Calculated properties

CH3N(CH2)CH2 on Al-terminated RuAl(100) by rev-vdW-DF2 => shortest C–Al bond length between adsorbate and surface 2.07 angstrom, shortest N–Al bond length between adsorbate and surface 2.05 angstrom, longest C–N bond in the adsorbed species 1.53 angstrom
CH3CH2CH2 on Al-terminated Al3Ta(110) by rev-vdW-DF2 => shortest C–Al bond length between adsorbate and surface 2.03 angstrom, intramolecular C–C bond length of the adsorbed species 1.53 angstrom
chain-C6 adsorbed on Al/Rh-terminated RhAl(110), chain-C6: a chain of bare carbon atoms by rev-vdW-DF2 => shortest C–Al bond length between adsorbate and surface 1.92 angstrom, shortest C–Rh bond length between adsorbate and surface 2.25 angstrom, longest C-C bond length in the adsorbate 1.33 angstrom
CH3CHC on Al/Sc-terminated Al3Sc(111) by rev-vdW-DF2 => shortest C–Al bond length between adsorbate and surface 2.05 angstrom, shortest C–Sc bond length between adsorbate and surface 2.24 angstrom, longest C-C bond length in the adsorbate 1.50 angstrom, C–H bond distance in the adsorbate 1.10 angstrom
C(CCH3)CHCHCHCH ring adsorbed on Al/Ni-terminated NiAl(110) by rev-vdW-DF2 => shortest C–Al bond length between adsorbate and surface 2.02 angstrom, shortest C–Ni bond length between adsorbate and surface 2.11 angstrom, longest C-C bond length in the adsorbate 1.53 angstrom
CH2C(ads) on Al-terminated CuAl2(001), θ phase by rev-vdW-DF2 => shortest C–Al bond length between adsorbate and surface 1.98 angstrom, intramolecular C–C bond length of the adsorbed species 1.40 angstrom, C–H bond distance in the adsorbate 1.10 angstrom
cyclo[CCHCHCHCH] adsorbed on Al-terminated γ-TiAl(110) by rev-vdW-DF2 => shortest C–Al bond length between adsorbate and surface 2.07 angstrom, shortest C–Ti bond length between adsorbate and surface 2.32 angstrom, shortest H–Ti bond length between adsorbate and surface 1.92 angstrom, longest C-C bond length in the adsorbate 1.52 angstrom, longest C–H bond in the adsorbed species 1.19 angstrom
CH2NH adsorbed on Al-terminated Al3Ti(110) by rev-vdW-DF2 => shortest C–Al bond length between adsorbate and surface 1.99 angstrom, shortest N–Al bond length between adsorbate and surface 1.88 angstrom, shortest N–Ti bond length between adsorbate and surface 2.29 angstrom, longest C–H bond in the adsorbed species 1.11 angstrom, C–N bond distance in the adsorbate 1.49 angstrom, N–H bond distance in the adsorbate 1.03 angstrom